crystal & space group & theory & remark & result \\
\hline
Fm$\bar{3}$m YB$_{12}$ (100)/Fd$\bar{3}$m Si (100) & - & r2SCAN+rVV10 with HSE06 band edges & this method failed a lab check: a barrier's change between two metals on one substrate & electron injection barrier 0.646 eV; hole injection barrier 0.470 eV \\
R3c BaB$_2$O$_4$ (11$\bar{2}$0)/R$\bar{3}$m Sb$_2$Te$_3$ (0001) interface & - & r2SCAN+rVV10 & - & work per unit area to separate the interface into two free surfaces 0.337 J/m2; shortest distance across the interface 2.60 Å; interface dipole potential step ΔV -0.733 eV \\
SrMgGe & P4/nmm & DFT-r2SCAN & - & E$_f$ -0.6 eV atom⁻¹ \\
Al on InAlP$_2$ (110) & - & r2SCAN with HSE06 band edges & this method failed a lab check: a barrier's change between two contacts on one III–V crystal; this method failed a lab check: a barrier's change between two nitrides or other such compounds on Si or Ge & electron injection barrier 1.03 eV; hole injection barrier 1.21 eV \\
Cmcm TaB (001)/Fm$\bar{3}$m SrTe (100) interface, lattice match 2 & - & r2SCAN+rVV10 & this method failed a lab check: work of separation & work per unit area to separate the interface into two free surfaces 0.960 J/m2 \\
C2/m NbTe$_2$ (20$\bar{1}$)/Fm$\bar{3}$m KCl (110) & - & r2SCAN+rVV10 with HSE06 band edges & this method failed a lab check: a barrier's change between two metals on one substrate & electron injection barrier 4.24 eV; hole injection barrier 2.36 eV \\
magnesium gallium selenide Mg$_3$Ga$_2$Se$_6$ & R3 & DFT-r2SCAN & - & total magnetic moment per atom 0.0 μ_B/atom \\
P6$_3$/mmc GaS (0001)/P6$_3$/mmc MoTe$_2$ (0001) interface & - & r2SCAN+rVV10 & - & work per unit area to separate the interface into two free surfaces 0.293 J/m2; shortest distance across the interface 3.92 Å; interface dipole potential step ΔV -0.0713 eV \\